Calculated properties

Compound & Space group & Theory & Calculated band gap [eV] \\
\hline
Ca4MgPdSi2 & I4/mcm & DFT-r2SCAN & 0.0 \\
LiGdHfO4 & I-4m2 & DFT-r2SCAN & 4.1 \\
Bi$_2$LaSbZn$_3$ & #160 & r2SCAN+D4 & 0.0 \\
LiO$_3$Y$_2$ & #65 & DFT-HSE06 & 0.0 \\
LaNa$_3$O$_{12}$Os$_2$Si$_2$ & #4 & DFT-HSE06 & 2.2 \\
ordered BeSe$_{0.5}$S$_{0.5}$ & #122 & DFT-HSE06 & 3.7 \\
Fe4Ti3O12 & C2/m & r2SCAN+U & 2.5 \\
CoO$_2$Rb$_3$ & #62 & DFT-HSE06 & 2.7 \\
Mg$_2$Mn$_2$SbSn & #99 & DFT-r2SCAN & 0.0 \\
Pt$_4$Sb$_4$Zr$_3$ & #215 & HSE06 with spin-orbit coupling & 1.5 \\
BaNiTe$_3$ & #62 & DFT-r2SCAN & 0.0 \\
S$_4$TiW & #8 & r2SCAN+rVV10 & 0.0 \\